Compound, Space group, Theory, Result
TbNiAl, P-62m, r²SCAN, shear modulus μ 33 GPa; E 90 GPa
Ce1 Hg1 Li1 Mg1, P4/nmm, r²SCAN, formation energy from the elements -0.3 eV/atom
F3 Mg3 N1, Pm-3m, r²SCAN, formation energy from the elements -2.8 eV/atom
Ba2 Co1 Nb1 O6, Fm-3m, r²SCAN, mass density 6.90 g/cm³; E_coh per atom 5.93 eV/atom
I2 P4 S5, P1, r2SCAN+rVV10, mass density 2.79 g/cm³; signed distance to the hull of all other phases (positive above) 88 meV per atom; E_coh per atom 3.04 eV/atom
Bi1 F4 Li1, I4_1/a, HSE06, formation energy from the elements -2.7 eV/atom
Ac1 Nb1 O4, I4_1/amd, HSE06, volume per atom 18 Å³ per atom
rock-salt BaO, Fm-3m, derived from G₀W₀@HSE06, ΔEg (G₀W₀ − HSE06) 0.98 eV